| Crystal | Space group | Theory | Result |
|---|---|---|---|
| Ge2InMg2 | P4/mbm, #127 | r²SCAN | E_f -0.03 eV atom⁻¹ |
| chalcopyrite AlCuS2 | I-42d, #122 | a model fitted to full electron-phonon transport (PBEsol, on bands fitted to HSE06's, with spin-orbit coupling) | peak p-type power factor (PF) 10 μW/(cm K²) |
| CdBe2Se3 | Fdd2 | r²SCAN+rVV10 | BTE-calculated LTC along the a axis at 300 K using r2SCAN 6.62 W/(m·K); κL along b at 300 K (r2SCAN, phonon BTE) 6.60 W/(m·K); κL along c at 300 K (r2SCAN-BTE) 6.85 W/(m·K); phonon mean free path at 50% cumulative lattice thermal conductivity at 300 K (BTE, r2SCAN) 214.6 nm; Tr(κL)/3 of the isotopically pure material at 300 K (BTE, r2SCAN functional) 6.88 W/(m·K); Γ_4ph/Γ_total of heat-carrying phonons at 300 K (r2SCAN, BTE) 9.6 % |
| BiGaGe2 | I-42d, #122 | Boltzmann equation in r²SCAN+rVV10 | wave-like tunneling fraction of the lattice thermal conductivity at 300 K from the Boltzmann transport equation with r2SCAN 0.63 %; r2SCAN BTE mode-averaged phonon linewidth normalized by frequency at 300 K 0.72 % |